DFT results

At the transition-state theory on ωB97M-V//r2SCAN+rVV10 (no better than guessing on published processes) level, the initial uptake of Ge2H6 with no inhibitor on (100)-oriented Si substrate (2×1, every dimer atom bonded to one Cl) relative to an amorphous SiO₂ substrate (4.1 OH/nm²) (P_prec = 10 Pa) (remark: r2SCAN+rVV10 missed its lab check on sticking probabilities; first steps on ideal surfaces, not a film's selectivity; one patch of a glass that a learned potential made; the limits are for a further step that takes 1 s or no time; the slab has a lower form; this approach missed its lab check on selectivity; uptake on Cl-terminated Si may be too low) shows a lower limit of log10 of the uptake rate on Cl-terminated Si over that on SiO2 (400 °C) of -6.5, a lower limit of log10 of the uptake rate on Cl-terminated Si over that on SiO2 (500 °C) of -7.3, a lower limit of log10 of the uptake rate on Cl-terminated Si over that on SiO2 (600 °C) of -8.0, a upper limit of log10 of the uptake rate on Cl-terminated Si over that on SiO2 (400 °C) of 0.0, a upper limit of log10 of the uptake rate on Cl-terminated Si over that on SiO2 (500 °C) of 0.0 and a upper limit of log10 of the uptake rate on Cl-terminated Si over that on SiO2 (600 °C) of 0.0.